According to DFT-PBEsol, Cr4Al [I4/m] (remark: without LO-TO splitting) has a highest-frequency Γ mode without LO–TO splitting of 404 cm^-1.
According to RPA@r2SCAN, Al3GaB8 [Fmmm] has an E_mix (ref. AlB₂ and GaB₂, both P6/mmm) of 13.56 meV atom⁻¹.